Simulation summary

wurtzite CoO(0001) with 5.7 bridging OH per nm² (a model of native cobalt oxide), reaction Ru(EtCp)2 → C14H17Ru* + H* (by C-H scission; Ru(EtCp)2 = bis(ethylcyclopentadienyl)ruthenium) at a full inhibitor layer of acetic acid (bound by AcOH + OH* → C2H3O2* + H2O; 5.7 per nm²), A = 1.40 nm² per cell
functional: r2SCAN+rVV10
length of the reacting H–O bond in the transition-state structure: 1.18 Å
length of the reacting C–Co bond in the transition-state structure: 2.06 Å
length of the reacting C–H bond in the transition-state structure: 1.57 Å
length of the reacting O–Co bond in the transition-state structure: 2.89 Å

amorphous HfO2 with 6.7×10¹⁴ OH/cm², reaction O-H* + Hf(MeCp)2Me(OMe) → O-Hf(MeCp)2Me* + MeOH (Hf(MeCp)2Me(OMe) = methoxo(methyl)bis(methylcyclopentadienyl)hafnium) at a full inhibitor layer of acetylacetone (enol) (bound by Hacac + OH* → C5H7O2* + H2O; 3.3 per nm²), less one molecule per cell,, A = 1.19 nm² per cell
functional: r2SCAN+rVV10
remark: a spectator ligand has slipped on or left its metal; one patch of a glass that a learned potential made
shorter forming-or-breaking H-O distance at the TS: 1.14 Å
longer reacting H-O distance at the transition state: 1.29 Å
shorter forming-or-breaking Hf-O distance at the TS: 2.10 Å
longer reacting Hf-O distance at the transition state: 2.20 Å

amorphous SiO2 with 4.1×10¹⁴ OH/cm², reaction [C8H10O2Si]H* + RuO4 → [C8H10O2Si]ORuO2(OH)* at a full inhibitor layer of trimethoxy(phenyl)silane (bound by SiPh(OMe)3 + H* → SiC8H11O2* + CH4O; 2.1 per nm²), A = 1.45 nm² per cell
functional: r2SCAN+rVV10
remark: one patch of a glass that a learned potential made; the slab has a lower form
length of the reacting H–O bond in the transition-state structure: 1.17 Å
length of the reacting C–O bond in the transition-state structure: 2.56 Å
length of the reacting C–H bond in the transition-state structure: 1.41 Å

clean (110) surface of molybdenum, reaction [C4H9O3P]H* + MoO2Cl2 → [C4H9O3P]MoOCl2(OH)* at a full inhibitor layer of butylphosphonic acid (bound by BuPO3H2 → PC4H10O3* + ½ H2; 5.9 per nm²), A = 1.54 nm² per cell
functional: r2SCAN+rVV10
shorter forming-or-breaking H-O distance at the TS: 0.97 Å
longer reacting H-O distance at the transition state: 2.21 Å
length of the reacting Mo–O bond in the transition-state structure: 2.65 Å